Calculated properties

At the HSE06-D3(BJ)//r2SCAN+rVV10 level, the etch step (*N)3SiF + HF(g) + H2O(g) → (*N)2SiF2 + *NH + H2O(g) (HF breaking the Si-N back bond, with H2O as the proton's relay) on amorphous Si3N4 with F and NH surface densities of 4.3 and 4.3 nm⁻², respectively (central Si with r(Si–F) = 1.58 Å and r(Si–N) = 1.73, 1.77, 1.80 Å before reaction, scissile bond 1.77 Å, A_cell = 1.16 nm²) (remark: not checked against measurements; one patch of a glass that a learned potential made; one site of one small amorphous model; the surface is metastable, as it has a lower form) shows an E_coads (both molecules before reaction, negative when bound) of -1.15 eV and a reaction energy E_rxn (separated reactants to separated products, best of the sites sampled) of -1.90 eV.
At the ωB97M-V//r2SCAN+rVV10 with a CCSD(T) cluster correction level, the etch step (*Si)SiF3 + HF(g) + H2O(g) → *SiH + H2O(g) + SiF4(g) (HF breaking the last Si-Si back bond, with H2O as the proton's relay; once the site has reacted with 2 HF) on Si0.5Ge0.5(100)-(2×1) with one H per dimer atom (initial bond lengths of one Si at the site: Si–F 1.58, 1.59 and 1.59 Å, Si–Si 2.33 Å, 1.22 nm² surface cell) (remark: not checked against measurements; one random arrangement of the alloy) shows an E_coads of both molecules before reaction (negative if bound) of -0.70 eV, an overall reaction energy, separated reactants to separated products of -1.58 eV, an energy change from the separated reactants to the products as adsorbed, desorption not included of -2.08 eV and a desorption energy (E_des) of both product molecules of 0.50 eV.
At the ωB97M-V//r2SCAN+rVV10 with a CCSD(T) cluster correction level, the etch step (*O)3Si(OH) + H2O(g) + H2O(g) → (*O)2Si(OH)2 + *OH + H2O(g) (H2O breaking the Si-O back bond, with a second H2O as the proton's relay) on α-cristobalite SiO2(101) with 4.9 single silanols per nm² (1.63 nm² cell) (remark: not checked against measurements) shows an E_coads of both molecules before reaction (negative if bound) of -1.35 eV, an overall reaction energy, separated reactants to separated products of 0.40 eV and an energy change from the separated reactants to the products as adsorbed, desorption not included of 0.07 eV.
According to RPBE//r2SCAN+rVV10, the etch step (*Si)SiF3 + HF(g) + H2O(g) → *SiH + H2O(g) + SiF4(g) (HF breaking the last Si-Si back bond, with H2O as the proton's relay; once the site has reacted with 2 HF) on (2×1)-reconstructed Si(100) carrying one H on every dimer atom (lateral cell area of 1.18 nm²) (remark: not checked against measurements) has an E_coads of both molecules before reaction (negative if bound) of -0.16 eV, an overall reaction energy, separated reactants to separated products of -1.81 eV, an energy change from the separated reactants to the products as adsorbed, desorption not included of -1.56 eV and a desorption energy (E_des) of both product molecules of -0.25 eV.